Task: estimate the AM05 result for Nb3WPt2Al6 in R3m (remark: doubtful: it includes the strain energy of another functional's geometry).
Answer: energy of mixing from W2PtAl3 and Nb2PtAl3 in the R-3m structure -16.09 meV/atom